Computed values

## LiIn$_{5}$S$_{4}$Se$_{4}$ (#111)
DFT (LDA) results
calculated smallest direct gap: 1.019 eV

## Pd2CuIn4 (C2/m), at 1 GPa
SG4 results
density of states within about 0.2 eV of the Fermi level: 0.352 states/eV per atom

## In$_{3}$AsS$_{3}$ (#8), -2.25% biaxial strain in the (010) plane
DFT-HSE06 results
volume: 27.4 Å³ per atom

## FeCo$_{4}$Ni$_{8}$ (#12), at 8 GPa
MEAM (force field) results
volume: 10.7 Å³ per atom

## Rh$_{7}$Zn (#225)
HSE12s results
calculated band gap: 0.00 eV

## zirconium monoboride (ZrB) (#62), on the lattice of TiB
r2SCAN+SOC results
density of states within about 0.2 eV of the Fermi level: 0.497 states/eV per atom

## EuZnSbF (#129)
DFT (LDA) results
density of states within about 0.2 eV of the Fermi level: 2.041 states/eV per atom
spin polarisation near the Fermi level: 98.68 %
largest spin moment on one atom: 6.783 μB

## MgSnSe$_{2}$ (#129)
DFT-HSE06 results
reflectance at 589 nm: 48.03 %
refractive index at 589 nm: 4.315
refractive index at 193 nm: 1.583
extinction coefficient at 193 nm: 1.750

## Au5PbGe (P4/mmm)
DFT-r2SCAN results
volume: 19.9 Å³ per atom

## Zn2Cd2SSe2Te (Amm2)
DFT-r2SCAN results
calculated smallest direct gap: 0.850 eV

## V$_{3}$Fe$_{4}$Ga (#47)
MACE-MPA-0 (machine-learned potential) results
formation energy: -0.18 eV per atom

## C$_{20}$H$_{14}$N$_{2}$O$_{8}$ (#2), at 2 GPa
r2SCAN+D4 results
calculated band gap: 1.38 eV